Simulation summary

[HSE06] wurtzite gallium mononitride [P6₃mc, no. 186], F_N-Mn_Ga pair, charge -1, spin 5/2, about C1 symmetry, nucleus: Ga with 4 N at 1.91 to 1.96 Å, 3.19 Å from the atom with the most spin: nuclear quadrupole coupling constant (NQCC) of gallium-69 = -9.47 MHz, η = 0.65, Voronoi atomic spin population ρ = 0.008 electrons, Ns↑ − Ns↓ in the atom's PAW sphere = 0.002 electrons, net p-electron spin within the atom's projector augmented-wave sphere = 0.003 electrons, d-orbital spin population in the atom's PAW sphere = 0.002 electrons